the gas-phase reaction MoOF4 + Si(NH2)(OSiH3)3 → MoO(NH2)F3 + SiF(OSiH3)3 (second reactant: a molecular model of an amino group on oxide; surface modeled: silicon oxynitride) was studied in transition-state theory with Eckart tunneling on ωB97M-V//ωB97X-D3(BJ) (remark: not checked against measurements; overstated, as the saddle lies below the reactants), where its decadic logarithm of the reaction rate constant in cm³ per molecule per second at 100 °C in the high-pressure limit equals -15.7, its decadic logarithm of the reaction rate constant in cm³ per molecule per second at 200 °C in the high-pressure limit equals -16.1, its decadic logarithm of the reaction rate constant in cm³ per molecule per second at 300 °C in the high-pressure limit equals -16.3 and its decadic logarithm of the reaction rate constant in cm³ per molecule per second at 400 °C in the high-pressure limit equals -16.4.
the gas-phase reaction Al(CH3CH(CH3)O)(CH3)2 + SiH3NHSiH3 → Al(N(SiH3)2)(CH3)2 + CH3CH(CH3)OH (second reactant: a molecular model of an imide bridge; surface modeled: silicon nitride) was studied in transition-state theory with Eckart tunneling on r²SCAN-D4//ωB97X-D3(BJ) (remark: not checked against measurements; overstated, as the saddle lies below the reactants), where its decadic logarithm of the reaction rate constant in cm³ per molecule per second at 100 °C in the high-pressure limit equals -14.5, its decadic logarithm of the reaction rate constant in cm³ per molecule per second at 200 °C in the high-pressure limit equals -13.5, its decadic logarithm of the reaction rate constant in cm³ per molecule per second at 300 °C in the high-pressure limit equals -13.4 and its decadic logarithm of the reaction rate constant in cm³ per molecule per second at 400 °C in the high-pressure limit equals -13.7.
the gas-phase ligand exchange InF3 + Si2H6 → InHF2 + SiH3SiH2F was studied in transition-state theory with Eckart tunneling on PBE0-D3(BJ)//ωB97X-D3(BJ) (remark: not checked against measurements; overstated, as the saddle lies below the reactants), where its decadic logarithm of the reaction rate constant in cm³ per molecule per second at 100 °C in the high-pressure limit equals -12.3, its decadic logarithm of the reaction rate constant in cm³ per molecule per second at 200 °C in the high-pressure limit equals -12.6, its decadic logarithm of the reaction rate constant in cm³ per molecule per second at 300 °C in the high-pressure limit equals -12.8 and its decadic logarithm of the reaction rate constant in cm³ per molecule per second at 400 °C in the high-pressure limit equals -12.9.
Within transition-state theory with Eckart tunneling on r²SCAN-D4//ωB97X-D3(BJ), the gas-phase abstraction Ni(acac)2 + OH → Ni(CH3C(O)CHC(CH2)O)(acac) + H2O (acac: acetylacetonate) (remark: not checked against measurements; a ground state's spin is unsure) is found to have a decadic logarithm of the reaction rate constant in cm³ per molecule per second at 100 °C in the high-pressure limit of -10.5, a decadic logarithm of the reaction rate constant in cm³ per molecule per second at 200 °C in the high-pressure limit of -11.2, a decadic logarithm of the reaction rate constant in cm³ per molecule per second at 300 °C in the high-pressure limit of -11.5 and a decadic logarithm of the reaction rate constant in cm³ per molecule per second at 400 °C in the high-pressure limit of -11.8.
the gas-phase insertion WH2Cp2 + SiH2 → WH(SiH3)Cp2 was studied in transition-state theory with Eckart tunneling on PBE0-D3(BJ)//ωB97X-D3(BJ) (remark: the same calculation in ωB97M-V missed its lab check on rates; in ωB97M-V at 300 °C it's limited by collisions, so only an upper bound; overstated, as the saddle lies below the reactants; may be far slower at low pressure), where its decadic logarithm of the reaction rate constant in cm³ per molecule per second at 100 °C in the high-pressure limit equals -9.4, its decadic logarithm of the reaction rate constant in cm³ per molecule per second at 200 °C in the high-pressure limit equals -9.3, its decadic logarithm of the reaction rate constant in cm³ per molecule per second at 300 °C in the high-pressure limit equals -9.3 and its decadic logarithm of the reaction rate constant in cm³ per molecule per second at 400 °C in the high-pressure limit equals -9.2.
Within transition-state theory with Eckart tunneling on ωB97M-V//ωB97X-D3(BJ), the gas-phase reaction HfCp2Cl2 + B(OH)(OSiH3)2 → Hf(OB(OSiH3)2)Cp2Cl + HCl (second reactant: a molecular model of boron's hydroxyl; surface modeled: silica) (remark: not checked against measurements) is found to have a decadic logarithm of the reaction rate constant in cm³ per molecule per second at 100 °C in the high-pressure limit of -20.1, a decadic logarithm of the reaction rate constant in cm³ per molecule per second at 200 °C in the high-pressure limit of -19.4, a decadic logarithm of the reaction rate constant in cm³ per molecule per second at 300 °C in the high-pressure limit of -19.0 and a decadic logarithm of the reaction rate constant in cm³ per molecule per second at 400 °C in the high-pressure limit of -18.6.
Within transition-state theory with Eckart tunneling on r²SCAN-D4//ωB97X-D3(BJ), vapor-phase H2O addition to MoOCl4 producing Mo(OH)2Cl4 (remark: not checked against measurements; may be far slower at low pressure) is found to have a decadic logarithm of the reaction rate constant in cm³ per molecule per second at 100 °C in the high-pressure limit of -26.1, a decadic logarithm of the reaction rate constant in cm³ per molecule per second at 200 °C in the high-pressure limit of -23.5, a decadic logarithm of the reaction rate constant in cm³ per molecule per second at 300 °C in the high-pressure limit of -21.7 and a decadic logarithm of the reaction rate constant in cm³ per molecule per second at 400 °C in the high-pressure limit of -20.4.
gas-phase ligand exchange between BCl3 and AlH(CH3)2 to form BHCl2 and Al(CH3)2Cl was studied in transition-state theory with Eckart tunneling on PBE0-D3(BJ)//ωB97X-D3(BJ) (remark: not checked against measurements; in ωB97M-V at 300 °C it's limited by collisions, so only an upper bound; overstated, as the saddle lies below the reactants), where its decadic logarithm of the reaction rate constant in cm³ per molecule per second at 100 °C in the high-pressure limit equals -9.5, its decadic logarithm of the reaction rate constant in cm³ per molecule per second at 200 °C in the high-pressure limit equals -9.4, its decadic logarithm of the reaction rate constant in cm³ per molecule per second at 300 °C in the high-pressure limit equals -9.4 and its decadic logarithm of the reaction rate constant in cm³ per molecule per second at 400 °C in the high-pressure limit equals -9.3.
Within transition-state theory with Eckart tunneling on ωB97M-V//ωB97X-D3(BJ), the gas-phase reaction HfCp2Cl2 + HOSiH2OSiH2OH → Hf(OSiH2OSiH2OH)CpCl2 + CpH (second reactant: a molecular model of a pair of neighbouring silanols; surface modeled: silica) (remark: not checked against measurements; a proton relay through the neighboring OH wasn't searched, and can be far lower) is found to have a decadic logarithm of the reaction rate constant in cm³ per molecule per second at 100 °C in the high-pressure limit of -22.6, a decadic logarithm of the reaction rate constant in cm³ per molecule per second at 200 °C in the high-pressure limit of -21.5, a decadic logarithm of the reaction rate constant in cm³ per molecule per second at 300 °C in the high-pressure limit of -20.7 and a decadic logarithm of the reaction rate constant in cm³ per molecule per second at 400 °C in the high-pressure limit of -20.1.
Within transition-state theory with Eckart tunneling on CCSD(T)//ωB97X-D3(BJ), the gas-phase silylation reaction NbF5 + SiH4 → Nb(SiH3)F4 + HF (remark: not checked against measurements; its basis overbinds saddles with such heavy atoms, so the barrier is probably too low) is found to have a decadic logarithm of the reaction rate constant in cm³ per molecule per second at 100 °C in the high-pressure limit of -37.8, a decadic logarithm of the reaction rate constant in cm³ per molecule per second at 200 °C in the high-pressure limit of -32.5, a decadic logarithm of the reaction rate constant in cm³ per molecule per second at 300 °C in the high-pressure limit of -29.0 and a decadic logarithm of the reaction rate constant in cm³ per molecule per second at 400 °C in the high-pressure limit of -26.5.
the gas-phase oxidative addition Pt(CH3)2(cod) + H2O → PtH(CH3)2(cod)(OH) (cod: 1,5-cyclooctadiene) was studied in transition-state theory with Eckart tunneling on PBE0-D3(BJ)//ωB97X-D3(BJ) (remark: the same calculation in ωB97M-V missed its lab check on rates; may be far slower at low pressure), where its decadic logarithm of the reaction rate constant in cm³ per molecule per second at 100 °C in the high-pressure limit equals -40.8, its decadic logarithm of the reaction rate constant in cm³ per molecule per second at 200 °C in the high-pressure limit equals -35.0, its decadic logarithm of the reaction rate constant in cm³ per molecule per second at 300 °C in the high-pressure limit equals -31.2 and its decadic logarithm of the reaction rate constant in cm³ per molecule per second at 400 °C in the high-pressure limit equals -28.5.
the gas-phase reaction HfI4 + SiH3NHSiH3 → Hf(N(SiH3)2)I3 + HI (second reactant: a molecular model of an imide bridge; surface modeled: silicon nitride) was studied in transition-state theory with Eckart tunneling on r²SCAN-D4//ωB97X-D3(BJ) (remark: not checked against measurements; another of the model's groups binds in the highest saddle, which may lie too low), where its decadic logarithm of the reaction rate constant in cm³ per molecule per second at 100 °C in the high-pressure limit equals -24.5, its decadic logarithm of the reaction rate constant in cm³ per molecule per second at 200 °C in the high-pressure limit equals -22.5, its decadic logarithm of the reaction rate constant in cm³ per molecule per second at 300 °C in the high-pressure limit equals -21.2 and its decadic logarithm of the reaction rate constant in cm³ per molecule per second at 400 °C in the high-pressure limit equals -20.2.